First-principles data

According to MS1, Sc₄S (R-3m, no. 166) has a near-Fermi-level density of states (DOS, window half-width ≈ 0.2 eV) of 1.260 states/eV per atom.
According to TPSS, Mg2AuNi (P4/mmm) has a near-Fermi-level density of states (DOS, window half-width ≈ 0.2 eV) of 0.463 states/eV per atom and an avg. Fermi velocity vF of 6.981 10⁵ m/s.
At the optB86b-vdW level, Sc₄PdNi₂Cu (R-3m, no. 166) (+1% (10-10) biaxial strain, out-of-plane dimension fixed) shows a near-Fermi-level density of states (DOS, window half-width ≈ 0.2 eV) of 0.692 states/eV per atom.
At the rVV10 level, HfPbSe₃Te (P3m1, no. 156) shows a near-Fermi-level density of states (DOS, window half-width ≈ 0.2 eV) of 0.310 states/eV per atom.
According to rSCAN, Ag3Ga (Pm-3m) has a near-Fermi-level density of states (DOS, window half-width ≈ 0.2 eV) of 0.302 states/eV per atom and an avg. Fermi velocity vF of 11.92 10⁵ m/s.
According to HSE06 hybrid DFT, Zn₂Ni₃In (R-3m, no. 166) has a near-Fermi-level density of states (DOS, window half-width ≈ 0.2 eV) of 0.477 states/eV per atom.
At the HSE12s+SOC level, Rh5Ru (P4/mmm) shows a near-Fermi-level density of states (DOS, window half-width ≈ 0.2 eV) of 0.821 states/eV per atom.
According to r2SCAN meta-GGA, Zr₇Mo (P4/mmm, no. 123) has a near-Fermi-level density of states (DOS, window half-width ≈ 0.2 eV) of 1.491 states/eV per atom.